First-principles data

compound & space group & system & theory & mean outward shift of the defect site's first shell of neighbours [Å] & largest shift of a host atom [Å] \\
\hline
Cs3ReO5 & Cmcm & neutral O vacancy (site 2 of 3), 36-atom cell & hybrid DFT (HSE06) & 0.166 & 0.450 \\
SnO2 & Pnma & neutral Sn vacancy (site 2 of 2), 48-atom cell & DFT (r2SCAN) & 0.262 & 0.376 \\
hexagonal BaCaGa$_{2}$Si$_{2}$ & P6$_{3}$/mmc, #194 & neutral Vac$_\text{Ba}$, simulation box of 36 atoms & DFT (r2SCAN) & 0.038 & 0.071 \\
tetragonal MoNi$_{6}$Al & P4/mmm, #123 & neutral Mo$_\text{Al}$, simulation box of 32 atoms & DFT (r2SCAN) & -0.004 & 0.007 \\
RbAg3Br6 & P1 & neutral Br vacancy (site 6 of 6), 30-atom cell & DFT (PBEsol) & -0.006 & 2.340 \\
Mg5ZnO6 & P4/mmm & neutral Zn-on-Mg antisite (site 3 of 3), 48-atom cell & hybrid DFT (HSE06) & 0.023 & 0.029 \\
Co3NiP4 & Pm & neutral P vacancy (next to 4 Co and 2 Ni), 32-atom cell & DFT (r2SCAN) & 0.107 & 0.140 \\
triclinic Sn$_{5}$SiGe$_{6}$ & P1, #1 & neutral Ge$_\text{Sn}$ (next to 1 Ge, 2 Si and 1 Sn), simulation box of 24 atoms & DFT (PBEsol) & -0.119 & 0.124 \\
tetragonal La$_{2}$NiAu$_{3}$Ge$_{4}$ & P-4m2, #115 & neutral Vac$_\text{Ge}$ (site 1 of 3), simulation box of 30 atoms & DFT (r2SCAN) & -0.016 & 0.102 \\
AgNCO & R-3 & neutral O vacancy, 24-atom cell & hybrid DFT (HSE06) & -0.191 & 0.601 \\
A15 Nb$_{3}$Bi & - & neutral Vac$_\text{Nb}$, simulation box of 32 atoms & DFT (r2SCAN) & 0.007 & 0.110 \\
Sr2AuIn6 & P-3 & neutral In vacancy, 27-atom cell & DFT (r2SCAN) & 0.031 & 0.444 \\
cubic Rb$_{2}$TiF$_{6}$ & Fm-3m, #225 & neutral Vac$_\text{Ti}$, simulation box of 36 atoms & DFT (r2SCAN) & -0.175 & 1.346 \\
monoclinic Rb$_{2}$CaThSe$_{4}$ & P2/m, #10 & neutral Vac$_\text{Se}$ (next to 1 Ca and 2 Th), simulation box of 32 atoms & DFT (r2SCAN) & -0.013 & 0.074 \\
hexagonal Ti$_{4}$N$_{2}$PSb & P-6m2, #187 & neutral Ti$_\text{Sb}$, simulation box of 32 atoms & DFT (r2SCAN) & 0.008 & 0.058 \\
rhombohedral Ca$_{4}$MgSe$_{5}$ & R-3m, #166 & neutral Vac$_\text{Se}$ (site 2 of 3), simulation box of 40 atoms & hybrid DFT (HSE06) & -0.037 & 0.038 \\